DFT results

formula  space group  system  functional  ionisation energy [eV]
AgCuAl2S4  I-42m  (102) surface  DFT (r2SCAN)  5.7